vacancy-compensated Sr-doped Pca2₁ Hf0.5Zr0.5O2, Sr on 3.12% of cation sites and vacancies on 1.56% of O sites ((001) layer under equibiaxial strain of +2%, one Zr16Hf15SrO63 special quasi-random cell, domain-wall-free switching with interchange of spacer and polar sublayers) was studied in r2SCAN+rVV10 (remark: not checked against measurements; the path passes a structure below both polar states), where its energy barrier for polarization reversal equals 19.5 meV per formula unit. vacancy-compensated In-doped Pca2₁ HfO2, In on 6.25% of cation sites and vacancies on 1.56% of O sites ((111) film with εxx = εyy = 0% in the film plane, one Hf30In2O63 SQS supercell, all polar units switched together via the tetragonal phase) was studied in r2SCAN (remark: not checked against measurements), where its energy barrier for polarization reversal equals 66.5 meV per formula unit, its E_reversed − E_initial (dopants fixed in place) equals -1.4 meV per formula unit and its half the switched polarization along c equals 48.5 μC/cm². polar orthorhombic (Pca21) ZrO2 ((101) film at +2% biaxial strain, uniform polarization reversal with oxygen crossing the cation planes, through Pbcm) was studied in r2SCAN+rVV10 (remark: not checked against measurements), where its energy barrier for polarization reversal equals 162.6 meV per formula unit, its half the switched polarization along c equals 70.2 μC/cm² and its spontaneous polarization Ps perpendicular to the film plane equals 49.6 μC/cm². Within r2SCAN+rVV10, vacancy-compensated Ba-doped Pca2₁ Hf0.25Zr0.75O2, Ba on 6.25% of cation sites and vacancies on 3.12% of O sites (fully relaxed, one Zr23Hf7Ba2O62 SQS, lowest unconstrained polarization switching pathway found for 32 f.u.) (remark: not checked against measurements) is found to have an energy barrier for polarization reversal of 22.3 meV per formula unit. vacancy-compensated Ca-doped Pca2₁ Hf0.5Zr0.5O2, Ca on 6.25% of cation sites and vacancies on 3.12% of O sites ((001)-oriented film at -2% biaxial strain, single Hf15Zr15Ca2O62 special quasirandom structure, lowest unconstrained polarization-switching path found for 32 formula units) was studied in LDA (remark: not checked against measurements; the path passes a structure below both polar states), where its energy barrier for polarization reversal equals 19.2 meV per formula unit. wurtzite Al0.67Sc0.33N co-doped with Zn on 2.08% of cation sites and O on 2.08% of anion sites (fully relaxed, one Al31Sc16ZnN47O SQS, lowest unconstrained polarization switching pathway found for 48 f.u.) was studied in HSE06 on r2SCAN+rVV10 geometries (remark: not checked against measurements), where its energy barrier for polarization reversal equals 57.3 meV per formula unit. Within HSE06 on r2SCAN+rVV10 geometries, cation-codoped polar orthorhombic HfO2 containing Y (6.25% of cation sites) and Mo (3.12% of cation sites) (fully relaxed, one Hf29Y2MoO64 SQS, uniform switching through the tetragonal P4_2/nmc structure) (remark: not checked against measurements) is found to have an energy barrier for polarization reversal of 50.2 meV per formula unit. polar orthorhombic (Pca21) HfO2 with Gd on 12.5% of the cation sites and compensating vacancies on 3.12% of the O sites ((001) film at +2% biaxial strain, one quasi-random Hf28Gd4O62 cell, uniform polarization reversal with the polar and spacer layers swapping roles) was studied in r2SCAN+rVV10 (remark: not checked against measurements), where its energy barrier for polarization reversal equals 40.3 meV per formula unit, its E_reversed − E_initial (dopants fixed in place) equals 32.0 meV per formula unit and its half the switched polarization along c equals 34.5 μC/cm². Within r2SCAN, polar orthorhombic (Pca21) ZrO2 with Sn on 6.25% of the cation sites ((001) film at -2% biaxial strain, one quasi-random Zr30Sn2O64 cell, uniform polarization reversal with the polar and spacer layers swapping roles) (remark: not checked against measurements) is found to have an energy barrier for polarization reversal of 44.8 meV per formula unit, an E_reversed − E_initial (dopants fixed in place) of 0.0 meV per formula unit and a half the switched polarization along c of 57.4 μC/cm². wurtzite Al0.67Sc0.33N with 2.08% Mg and 2.08% Si on the cation sublattice (no applied stress, one quasirandom Al30Sc16SiMgN48 supercell, single-domain homogeneous reversal by way of the h-BN-type structure) was studied in r2SCAN+rVV10 (remark: not checked against measurements), where its energy barrier for polarization reversal equals 83.8 meV per formula unit, its E_reversed − E_initial (dopants fixed in place) equals 6.1 meV per formula unit and its half the switched polarization along c equals 111.0 μC/cm². polar orthorhombic (Pca21) ZrO2 with Mg on 3.12% of the cation sites, compensating vacancies on 1.56% of the O sites and uncompensated vacancies on 1.56% of the O sites (stress-free, one quasi-random Zr31MgO62 cell, uniform polarization reversal through the tetragonal structure) was studied in PBEsol (remark: not checked against measurements), where its energy barrier for polarization reversal equals 37.4 meV per formula unit, its E_reversed − E_initial (dopants fixed in place) equals 14.7 meV per formula unit and its half the switched polarization along c equals 50.3 μC/cm². Within r2SCAN+rVV10, cation-codoped polar orthorhombic ZrO2 containing Zn (3.12% of cation sites) and W (3.12% of cation sites) (all stresses relaxed to zero, one SQS model Zr30ZnWO64, homogeneous (not domain-wall) switching with polar and spacer layers swapped) (remark: not checked against measurements; the band's highest image may be no saddle; another path to the same state is lower) is found to have an energy barrier for polarization reversal of 86.9 meV per formula unit. Within HSE06 on r2SCAN+rVV10 geometries, wurtzite GaN with 16.7% Ca and 16.7% Sn on the cation sublattice (no applied stress, one quasirandom Ga32Ca8Sn8N48 supercell, single-domain homogeneous reversal by way of the h-BN-type structure) (remark: not checked against measurements) is found to have an energy barrier for polarization reversal of 330.8 meV per formula unit. vacancy-compensated Al-doped Pca2₁ HfO2, Al on 12.5% of cation sites and vacancies on 3.12% of O sites ((111) thin film, in-plane biaxial strain -2%, one Hf28Al4O62 quasirandom supercell, homogeneous ferroelectric switching along the Pbcm path in which O²⁻ penetrates the cation planes) was studied in LDA (remark: not checked against measurements; a more distorted form of the stress-free polar phase is lower), where its energy barrier for polarization reversal equals 131.7 meV per formula unit, its E_reversed − E_initial (dopants fixed in place) equals -2.8 meV per formula unit and its half the switched polarization along c equals 80.7 μC/cm². Within r2SCAN, vacancy-compensated Gd-doped Pca2₁ Hf0.5Zr0.5O2, Gd on 12.5% of cation sites and vacancies on 3.12% of O sites ((001) thin film, in-plane biaxial strain 0%, one Hf14Zr14Gd4O62 quasirandom supercell, homogeneous ferroelectric switching along the Pbcm path in which O²⁻ penetrates the cation planes) (remark: not checked against measurements) is found to have an energy barrier for polarization reversal of 173.4 meV per formula unit, an E_reversed − E_initial (dopants fixed in place) of 27.2 meV per formula unit and a half the switched polarization along c of 70.0 μC/cm². Within HSE06 on r2SCAN+rVV10 geometries, wurtzite AlN with 8.33% Mg and 8.33% Zr on the cation sublattice ((0001)-oriented film at +3% biaxial strain, single Al40Mg4Zr4N48 special quasirandom structure, lowest unconstrained polarization-switching path found for 48 formula units) (remark: not checked against measurements) is found to have an energy barrier for polarization reversal of 62.4 meV per formula unit.